Calculated properties

Crystal	Case	Method	Remark	Result
gaseous ZrCl3(OiPr)	name: trichloro(isopropoxo)zirconium	binary-encounter-Bethe (BEB) theory on Hartree-Fock orbitals with an ωB97M-V threshold	not checked against measurements	Maxwellian EII rate coefficient at kT_e = 2 eV 2.7e-16 m³/s; Maxwellian EII rate coefficient at kT_e = 3 eV 2.9e-15 m³/s
gaseous NHBr	name: bromohydridonitrogen	binary-encounter-Bethe (BEB) theory on Hartree-Fock orbitals with an ωB97M-V threshold	not checked against measurements	Maxwellian EII rate coefficient at kT_e = 2 eV 1.6e-16 m³/s; Maxwellian EII rate coefficient at kT_e = 3 eV 1.4e-15 m³/s
gaseous Ru(acac)2(CO)	name: bis(acetylacetonato)(carbonyl)ruthenium	binary-encounter-Bethe (BEB) theory on G0W0 levels//ωB97X-D3(BJ)	not checked against measurements	Maxwellian EII rate coefficient at kT_e = 2 eV 1.6e-15 m³/s; Maxwellian EII rate coefficient at kT_e = 3 eV 1e-14 m³/s; Maxwellian EII rate coefficient at kT_e = 5 eV 5.8e-14 m³/s; Maxwellian EII rate coefficient at kT_e = 10 eV 2.9e-13 m³/s
gaseous SnH3(SMe)	name: trihydrido(methanethiolato)tin	binary-encounter-Bethe (BEB) theory on G0W0 levels//ωB97X-D3(BJ)	not checked against measurements	Maxwellian EII rate coefficient at kT_e = 2 eV 5e-16 m³/s; Maxwellian EII rate coefficient at kT_e = 3 eV 3.7e-15 m³/s; Maxwellian EII rate coefficient at kT_e = 5 eV 2.2e-14 m³/s; Maxwellian EII rate coefficient at kT_e = 10 eV 1e-13 m³/s
gaseous Se(SiH3)2	name: bis(silyl)selenium	binary-encounter-Bethe (BEB) theory on G0W0 levels//ωB97X-D3(BJ)	not checked against measurements	Maxwellian EII rate coefficient at kT_e = 2 eV 4.9e-16 m³/s; Maxwellian EII rate coefficient at kT_e = 3 eV 3.8e-15 m³/s; Maxwellian EII rate coefficient at kT_e = 5 eV 2.4e-14 m³/s; Maxwellian EII rate coefficient at kT_e = 10 eV 1.1e-13 m³/s
gaseous ZnMe2(OMe2)	name: (dimethyl ether)dimethylzinc	binary-encounter-Bethe (BEB) theory on G0W0 levels//ωB97X-D3(BJ)	not checked against measurements	Maxwellian EII rate coefficient at kT_e = 2 eV 4.4e-16 m³/s; Maxwellian EII rate coefficient at kT_e = 3 eV 3.4e-15 m³/s; Maxwellian EII rate coefficient at kT_e = 5 eV 2.2e-14 m³/s; Maxwellian EII rate coefficient at kT_e = 10 eV 1.2e-13 m³/s
gaseous GeF2Cl2	name: dichlorodifluorogermane	binary-encounter-Bethe (BEB) theory on G0W0 levels//ωB97X-D3(BJ)	not checked against measurements	Maxwellian EII rate coefficient at kT_e = 2 eV 7.7e-17 m³/s; Maxwellian EII rate coefficient at kT_e = 3 eV 1e-15 m³/s; Maxwellian EII rate coefficient at kT_e = 5 eV 9.2e-15 m³/s; Maxwellian EII rate coefficient at kT_e = 10 eV 6e-14 m³/s
gaseous ZrCp	name: (cyclopentadienyl)zirconium	binary-encounter-Bethe (BEB) theory on G0W0 levels//ωB97X-D3(BJ)	not checked against measurements; a ground state's spin is unsure	Maxwellian EII rate coefficient at kT_e = 2 eV 4.9e-15 m³/s; Maxwellian EII rate coefficient at kT_e = 3 eV 1.8e-14 m³/s; Maxwellian EII rate coefficient at kT_e = 5 eV 6.4e-14 m³/s; Maxwellian EII rate coefficient at kT_e = 10 eV 2.1e-13 m³/s